Calculated properties

Within HSE06 on r²SCAN geometries, Cl substituting for C at an a-type threading edge dislocation (TED) in SiC in P6_3mc (4H polytype, b = 1/3⟨11-20⟩, line direction [0001], slip plane (1-100), lowest-energy core found, defect spacing 10.1 Å along the line) (remark: the same calculation in r2SCAN missed its lab check in Si; may not be converged with the cell's size; a better reconstructed core would probably bind less) is found to have a dislocation binding energy for a Fermi level 0.97 eV above the valence band maximum, positive if attractive of 4.76 eV and a dislocation binding energy for a Fermi level 1.89 eV above the valence band maximum, positive if attractive of 6.53 eV.
the splitting of surface-bound N2H4 into 2 surface-bound NH2 fragments on the (321) face of molybdenum already carrying 2.7 CH2CHCH2 per square nanometer (supercell area of 1.11 nm²) was studied in rev-vdW-DF2 (remark: not checked against measurements; the layer rearranges into a higher form than its reference, and a lower one may exist), where its reaction energy with each species adsorbed separately equals -3.31 eV.